Calculated properties

Crystal  Space group  System  Method  Remark  Result
InGaZnO4  P2/m  interstitial Ga (Ga_i), ordered-cation model, ground-state structure for each q  HSE06  the same atoms are lower as another defect; not checked against measurements  lowest eigenvalue of the elastic dipole tensor in charge state +3, with the Fermi level at the VBM (positive for lattice expansion) 7.3 eV; intermediate principal double-force moment of the defect (elastic dipole, positive = expansive), charge +3, Fermi level at the top of the valence band 14.9 eV; maximum eigenvalue of the elastic dipole tensor P_ij for q = +3 and E_F = E_VBM (positive = expansive) 38.8 eV
a-SiO2 (4.1 OH/nm²)  -  band of the scissor of CH2 bonded to C and N (mixed with the antisymmetric deformation of CH3 bonded to C; the lower in wavenumber of 2 such; one mode per cell) at the reacting site before the step O-H* + O-Hf(NEtMe)3* → (O)2Hf(NEtMe)2* + HNEtMe (earlier: Hf(NEtMe)4 binds at O-H and loses NEtMe as HNEtMe), cell area 1.5 nm²  r2SCAN+rVV10  not checked against measurements; one small patch, and a learned potential made the glass  IR intensity per cell from the dynamic dipole normal to the surface 0.0 km/mol